amorphous Pb50Ba35Bi15 oxide was studied in r2SCAN with HSE06's shift (remark: a learned potential made the glass), where its computed Tauc bandgap Eg equals 2.54 eV and its index of refraction at 633 nm equals 2.235.

Within r2SCAN with HSE06's shift, amorphous (Ta2O5)0.236(TiO2)0.351(ZrO2)0.297(La2O3)0.115 (remark: a learned potential made the glass) is found to have a computed Tauc bandgap Eg of 4.46 eV and an index of refraction at 633 nm of 2.175.